Calculated properties

Q: What does DFT (r2SCAN) give for Ca3Zn2Al7 (R-3m)?
A: The reflectance (450 nm) is 64 %, the reflectance (550 nm) is 65 %, the reflectance (633 nm) is 65 % and the reflectance (650 nm) is 65 %.

Q: What does DFT (r2SCAN) give for LaRh2Ge2 (I4/mmm)?
A: The reflectance (450 nm) is 48 %, the reflectance (550 nm) is 41 %, the reflectance (633 nm) is 49 % and the reflectance (650 nm) is 49 %.

Task: estimate the DFT (r2SCAN) result for Zr4PN3 (P63/mmc).
Answer: reflectance (450 nm) 55 %, reflectance (550 nm) 75 %, reflectance (633 nm) 74 % and reflectance (650 nm) 73 %

Q: What does DFT (r2SCAN) give for Cu3Si (P63/mmc)?
A: The reflectance (450 nm) is 54 %, the reflectance (550 nm) is 53 %, the reflectance (633 nm) is 41 % and the reflectance (650 nm) is 40 %.